formula	space group	theory	result
Cl6Na2RhTl	R3	r2SCAN+rVV10	hole mass (in the ab plane) 2.9 m_e; hole mass (along c) 2.6 m_e
Ni10SnP3	P-3m1	r2SCAN	colour CIELAB (L*) 77; colour CIELAB (a*) 1; colour CIELAB (b*) 6; colour CIELAB (C*) 6
CuNPdSr2	P4/mmm	r2SCAN	reflectance (450 nm) 50 %; reflectance (550 nm) 46 %; reflectance (633 nm) 43 %; reflectance (650 nm) 43 %
Cl2K2O2	P-3m1	HSE06	sizes of the largest moments within atomic spheres (O) 0.57 μB
AuFe2Pd9	P4/mmm	r2SCAN	log moment slope with log volume 0.08; hydrostatic bulk modulus 181 GPa
CaGe3Ru	I4mm	r2SCAN	interband ε2 (0.5 eV) 70; interband ε2 (0.75 eV) 48; interband ε2 (1 eV) 26; interband ε2 (1.25 eV) 30; interband ε2 (1.5 eV) 37; interband ε2 (2 eV) 17
Sr3GaP3	Cmce	r2SCAN with spin–orbit coupling	valence spin splitting 0.00 meV; valence spin splitting coefficient α 0.00 eV Å; conduction spin splitting 0.00 meV; conduction spin splitting coefficient α 0.00 eV Å
B4CaMn	Pbam	r2SCAN	largest spin moment within a sphere 2.09 μB; best other order less best altermagnet -59 meV per magnetic atom